Calculated properties

S_O (site 1 of 3) in lithium barium niobium oxide (LiBa₅Nb₄O₁₅) [R3̄m, no. 166] (1 of 15 replaced) was studied in hybrid DFT (HSE06), where its N(E) within ~0.4 eV of EF equals 0.121 states/eV per atom.

Within PBEsol+U, double perovskite Ca₂FeOsO₆ is found to have a largest on-site spin moment of 4.154 Bohr magnetons.

Within LAK, MgPbTeSe [P1̄, no. 2] is found to have a calculated electronic band gap of 1.0 eV.

Neutral Asᵢ in ordered In₀.₇₅Ga₀.₂₅As [Pm, no. 6] (supercell of 32 atoms) was studied in r2SCAN+D3(BJ)-ATM, where its net magnetic moment of the simulation cell (spin only) equals 1 Bohr magnetons and its largest on-site spin moment equals 0.274 Bohr magnetons.

Within rigid-ion Morse (force field), the (110) surface of Ba2Sn3O8 [C2/m] (17.1 Å film) is found to have a specific surface energy of 1.1 J/m2.

Neutral Ga_Al in ordered In₀.₂₅Ga₀.₂₅Al₀.₅N [I4̄2m, no. 121] (32-atom supercell, elemental reference states) was studied in DFT (r2SCAN), where its formation energy equals 1.9 eV.

Within DFT (r2SCAN), Zn₃Se₂Te [P31m, no. 157] is found to have a V/N of 25 Å^3/atom.

Within hybrid DFT (HSE06), ordered Ba₀.₅Ca₀.₅Au [Fm3̄m, no. 225] is found to have a calculated electronic band gap of 0.0 eV.

Neutral V_Se (3-fold site) in a sheet of Mg₂Al₂S₂Se₃ (36-atom supercell, elemental reference states) was studied in DFT (PBEsol), where its formation energy equals 3.8 eV.

Si_Sb (site 1 of 2) in ordered AlAs₀.₅Sb₀.₅ [Pmm2, no. 25] (1 of 12 replaced) was studied in DFT (r2SCAN), where its calculated largest gap near EF equals 0.829 eV and its calculated HOMO-LUMO gap equals 0.000 eV.

Within hybrid DFT (HSE06), the (112̄0) intermetallic Ir₃Co surface [P6̄m2, no. 187] (6.7-Å-thick slab) is found to have a N(E) within ~0.2 eV of EF of 0.543 states/eV per atom, a spin polarisation of the electronic states near the Fermi level of -2.33 % and a largest on-site spin moment of 2.304 Bohr magnetons.

vanadium selenide (VSe₅) [Cmcm, no. 63] was studied in rVV10, where its spin polarisation of the electronic states near the Fermi level equals 52.90 % and its largest on-site spin moment equals 1.108 Bohr magnetons.